Calculated properties

Within DFT-r2SCAN, Ti8ON3 in P2/m (spin-orbit: if heavy) is found to have a logarithmic mean energy of the phonons that couple in r2SCAN, with any correction for spin-orbit coupling of 33.3 meV and a product of λ and the phonons' mean square energy in r2SCAN, with any correction for spin-orbit coupling of 537 meV².